Computed values

defect complex of an oxygen vacancy and an added nitrogen atom near the a-HfO2/a-SiO2 heterointerface, 2.0 Å into the amorphous HfO2 from interface 1 by r2SCAN (remark: one site in one model; a metastable level in HSE06; the glass itself may hold the carrier; the same calculation in HSE06 missed its lab check) => thermodynamic transition level ε(+2/+1) relative to the valence band maximum of amorphous HfO2 0.85 eV, thermodynamic transition level ε(+1/0) relative to the valence band maximum of amorphous HfO2 0.76 eV, thermodynamic transition level ε(0/-1) relative to the valence band maximum of amorphous HfO2 0.52 eV